First-principles data

Formula & Space group & Case & Theory & Result \\
\hline
V5Au & Cmmm & - & r²SCAN & mean atomic volume 13.8 Å3/atom \\
VIr3In2 & P4/mmm & (101) surface, 11.2 Å film & vdW-DF-cx & density of electronic states g(E) within roughly 0.2 eV on either side of the Fermi level 0.635 states/eV per atom \\
Mo2AlC & R3m & (11-20) surface, 4.5 Å film & r²SCAN & surface energy 2.56 J/m² \\
FePt$_{2}$Ni & P4mm, No. 99 & Al replacing Fe (Al$_{Fe}$), site fraction 1/8 & PBEsol & density of electronic states g(E) within roughly 0.4 eV on either side of the Fermi level 1.116 states/eV per atom; DOS spin polarization near E$_{F}$ -25.43 %; total spin magnetic moment of the cell 27.07 Bohr magnetons; highest spin magnetic moment among all atomic sites 2.844 Bohr magnetons \\
Co$_{3}$Pt$_{4}$Cu (110) & P4/mmm, No. 123 & thickness t = 7.6 Å & optB88-vdW & work function 5.17 eV \\
HfWTi$_{2}$O$_{8}$ & C222, No. 21 & neutral Ti vacancy (V$_{Ti}$), 36-atom simulation cell & HSE06 & density of electronic states g(E) within roughly 0.4 eV on either side of the Fermi level 0.022 states/eV per atom; DOS spin polarization near E$_{F}$ 61.81 %; total spin magnetic moment of the cell 2 Bohr magnetons; highest spin magnetic moment among all atomic sites 0.601 Bohr magnetons \\
tolbachite (CuCl2) & C2/m & sheet, 1 layer & rev-vdW-DF2 & ΔH$_{f}$ -0.59 eV atom⁻¹ \\
La$_{3}$Pd$_{4}$ & R$\bar{3}$, No. 148 & neutral Pd vacancy (V$_{Pd}$) (site 1 of 3), 28-atom simulation cell & HSE06 & density of electronic states g(E) within roughly 0.4 eV on either side of the Fermi level 0.552 states/eV per atom \\